Computed values

Crystal & Space group & Case & Method & Remark & Result & lab value \\
\hline
Fe2Ca11N10 & Cm & temperature: 300 & Boltzmann equation in r2SCAN & without scattering by spins & average κL at room temperature (BTE, r2SCAN) 2.97 W/(m·K); lowest directional κL at room temperature (r2SCAN, phonon BTE) 2.33 W/(m·K); ratio of maximum to minimum directional lattice thermal conductivity at room temperature from the Boltzmann transport equation with the r2SCAN functional 1.69 & - \\
Li2HfTiIr2GeSi & R3m & temperature: 300 & Boltzmann equation in r2SCAN & - & average κL at room temperature (BTE, r2SCAN) 10.13 W/(m·K); lowest directional κL at room temperature (r2SCAN, phonon BTE) 8.97 W/(m·K); ratio of maximum to minimum directional lattice thermal conductivity at room temperature from the Boltzmann transport equation with the r2SCAN functional 1.19; mean relative spectral width of the phonon modes at room temperature from Boltzmann transport theory at the r²SCAN level 0.68 %; Wigner coherence term as a fraction of the total lattice thermal conductivity at room temperature (r2SCAN, Boltzmann transport) 1.23 % & - \\
Al2AgSi2As5 & P2_1 & temperature: 300, grain: 50 & Boltzmann equation in r2SCAN & - & average κL at room temperature (BTE, r2SCAN) 8.45 W/(m·K); lowest directional κL at room temperature (r2SCAN, phonon BTE) 7.46 W/(m·K); ratio of maximum to minimum directional lattice thermal conductivity at room temperature from the Boltzmann transport equation with the r2SCAN functional 1.36; mean relative spectral width of the phonon modes at room temperature from Boltzmann transport theory at the r²SCAN level 0.71 %; Wigner coherence term as a fraction of the total lattice thermal conductivity at room temperature (r2SCAN, Boltzmann transport) 1.71 %; isotropically averaged lattice contribution to the thermal conductivity for a crystallite size of 50 nm at room temperature (DFT, r2SCAN) 2.4 W/(m·K) & - \\
Pt6SbS11 & P2/m & temperature: 300 & Boltzmann equation in r2SCAN & - & average κL at room temperature (BTE, r2SCAN) 30.49 W/(m·K); lowest directional κL at room temperature (r2SCAN) 1.47 W/(m·K); maximum-to-minimum directional phonon thermal conductivity ratio at room temperature from the r²SCAN functional 44.0; r2SCAN average phonon linewidth-to-frequency ratio at room temperature 0.3 %; Wigner coherence term as a fraction of the total lattice thermal conductivity at room temperature (r2SCAN, Boltzmann transport) 0.56 % & - \\
wurtzite SiC & - & temperature: 300 & Boltzmann equation in r2SCAN & - & average κL at room temperature (BTE, r2SCAN) 477.29 W/(m·K); lowest directional κL at room temperature (r2SCAN) 428.9 W/(m·K); ratio of maximum to minimum directional lattice thermal conductivity at room temperature from the Boltzmann transport equation with the r2SCAN functional 1.17; mean relative spectral width of the phonon modes at room temperature from Boltzmann transport theory at the r²SCAN level 0.13 %; Wigner coherence term as a fraction of the total lattice thermal conductivity at room temperature (r2SCAN, Boltzmann transport) 0.01 % & SiC (6H, P63mc): thermal conductivity 4.9 W/(cm K), or 490 W/(m K) (300 K) \\
TaBP2O9 & P2/c & temperature: 300 & Boltzmann equation in r2SCAN & - & average κL at room temperature (BTE, r2SCAN) 14.36 W/(m·K); lowest directional κL at room temperature (r2SCAN) 8.71 W/(m·K); maximum-to-minimum directional phonon thermal conductivity ratio at room temperature from the r²SCAN functional 2.5; r2SCAN average phonon linewidth-to-frequency ratio at room temperature 0.8 %; Wigner coherence term as a fraction of the total lattice thermal conductivity at room temperature (r2SCAN, Boltzmann transport) 2.39 % & - \\
ZnMg2N2 & P6_3/mmc & temperature: 300, grain: 20 & Boltzmann equation in r2SCAN & - & average κL at room temperature (BTE, r2SCAN) 14.96 W/(m·K); lowest directional κL at room temperature (r2SCAN, phonon BTE) 11.31 W/(m·K); ratio of maximum to minimum directional lattice thermal conductivity at room temperature from the Boltzmann transport equation with the r2SCAN functional 1.48; mean relative spectral width of the phonon modes at room temperature from Boltzmann transport theory at the r²SCAN level 1.34 %; Wigner coherence term as a fraction of the total lattice thermal conductivity at room temperature (r2SCAN, Boltzmann transport) 1.46 %; isotropically averaged lattice contribution to the thermal conductivity for a crystallite size of 20 nm at room temperature (DFT, r2SCAN) 6 W/(m·K) & - \\
In2HgTe4 & P-42c & temperature: 300 & Boltzmann equation in r2SCAN+rVV10 & - & average κL at room temperature (BTE, r2SCAN) 1.38 W/(m·K); lowest directional κL at room temperature (r2SCAN, phonon BTE) 1.31 W/(m·K); ratio of maximum to minimum directional lattice thermal conductivity at room temperature from the Boltzmann transport equation with the r2SCAN functional 1.08; mean relative spectral width of the phonon modes at room temperature from Boltzmann transport theory at the r²SCAN level 1.62 %; Wigner coherence term as a fraction of the total lattice thermal conductivity at room temperature (r2SCAN, Boltzmann transport) 5.83 % & - \\
Be6SiO8 & I-42m & temperature: 300 & Boltzmann equation in r2SCAN & - & average κL at room temperature (BTE, r2SCAN) 100.54 W/(m·K); lowest directional κL at room temperature (r2SCAN) 95.7 W/(m·K); ratio of maximum to minimum directional lattice thermal conductivity at room temperature from the Boltzmann transport equation with the r2SCAN functional 1.08; mean relative spectral width of the phonon modes at room temperature from Boltzmann transport theory at the r²SCAN level 0.25 %; Wigner coherence term as a fraction of the total lattice thermal conductivity at room temperature (r2SCAN, Boltzmann transport) 0.61 % & - \\
ordered CdSe0.5S0.5 & I-42d & temperature: 300 & Boltzmann equation in r2SCAN & - & average κL at room temperature (BTE, r2SCAN) 7.94 W/(m·K); lowest directional κL at room temperature (r2SCAN, phonon BTE) 7.90 W/(m·K); ratio of maximum to minimum directional lattice thermal conductivity at room temperature from the Boltzmann transport equation with the r2SCAN functional 1.02; r2SCAN average phonon linewidth-to-frequency ratio at room temperature 2.2 %; Wigner coherence term as a fraction of the total lattice thermal conductivity at room temperature (r2SCAN, Boltzmann transport) 1.70 % & - \\
chalcopyrite AlCuTe2 & - & temperature: 300 & Boltzmann equation in r2SCAN+rVV10 & - & average κL at room temperature (BTE, r2SCAN) 11.01 W/(m·K); lowest directional κL at room temperature (r2SCAN, phonon BTE) 10.77 W/(m·K); ratio of maximum to minimum directional lattice thermal conductivity at room temperature from the Boltzmann transport equation with the r2SCAN functional 1.03; mean relative spectral width of the phonon modes at room temperature from Boltzmann transport theory at the r²SCAN level 0.93 %; Wigner coherence term as a fraction of the total lattice thermal conductivity at room temperature (r2SCAN, Boltzmann transport) 1.00 % & thermal conductivity 0.032 W/(cm K) (chalcopyrite) \\
SnIn2CdP4 & I-42m & temperature: 300 & Boltzmann equation in r2SCAN+rVV10 & - & average κL at room temperature (BTE, r2SCAN) 26.45 W/(m·K); lowest directional κL at room temperature (r2SCAN, phonon BTE) 26.18 W/(m·K); ratio of maximum to minimum directional lattice thermal conductivity at room temperature from the Boltzmann transport equation with the r2SCAN functional 1.02; mode-averaged phonon linewidth normalized by frequency at room temperature in r2SCAN with van der Waals corrections 0.4 %; Wigner coherence term as a fraction of the total lattice thermal conductivity at room temperature (r2SCAN, Boltzmann transport) 0.32 % & - \\
BaPbHf2B4O12 & R-3 & temperature: 300 & Boltzmann equation in r2SCAN & - & average κL at room temperature (BTE, r2SCAN) 1.81 W/(m·K); lowest directional κL at room temperature (r2SCAN, phonon BTE) 1.27 W/(m·K); ratio of maximum to minimum directional lattice thermal conductivity at room temperature from the Boltzmann transport equation with the r2SCAN functional 1.65; r2SCAN average phonon linewidth-to-frequency ratio at room temperature 3.5 %; Wigner coherence term as a fraction of the total lattice thermal conductivity at room temperature (r2SCAN, Boltzmann transport) 24.55 % & - \\
CoAlO3 & R3c & temperature: 300, grain: 20 & Boltzmann equation in r2SCAN & - & average κL at room temperature (BTE, r2SCAN) 60.34 W/(m·K); lowest directional κL at room temperature (r2SCAN, phonon BTE) 56.29 W/(m·K); ratio of maximum to minimum directional lattice thermal conductivity at room temperature from the Boltzmann transport equation with the r2SCAN functional 1.22; mean relative spectral width of the phonon modes at room temperature from Boltzmann transport theory at the r²SCAN level 0.39 %; Wigner coherence term as a fraction of the total lattice thermal conductivity at room temperature (r2SCAN, Boltzmann transport) 0.37 %; isotropically averaged lattice contribution to the thermal conductivity for a crystallite size of 20 nm at room temperature (DFT, r2SCAN) 13.4 W/(m·K) & - \\
MgCu7Ge8O24 & P2/m & temperature: 300 & Boltzmann equation in r2SCAN & without scattering by spins & average κL at room temperature (BTE, r2SCAN) 2.58 W/(m·K); lowest directional κL at room temperature (r2SCAN, phonon BTE) 0.98 W/(m·K); ratio of maximum to minimum directional lattice thermal conductivity at room temperature from the Boltzmann transport equation with the r2SCAN functional 5.20 & - \\
Ta2SiO6 & P4_2/mnm & temperature: 300, grain: 20 & Boltzmann equation in r2SCAN & - & average κL at room temperature (BTE, r2SCAN) 26.26 W/(m·K); lowest directional κL at room temperature (r2SCAN, phonon BTE) 24.86 W/(m·K); ratio of maximum to minimum directional lattice thermal conductivity at room temperature from the Boltzmann transport equation with the r2SCAN functional 1.17; mean relative spectral width of the phonon modes at room temperature from Boltzmann transport theory at the r²SCAN level 0.84 %; Wigner coherence term as a fraction of the total lattice thermal conductivity at room temperature (r2SCAN, Boltzmann transport) 1.08 %; isotropically averaged lattice contribution to the thermal conductivity for a crystallite size of 20 nm at room temperature (DFT, r2SCAN) 6.9 W/(m·K) & - \\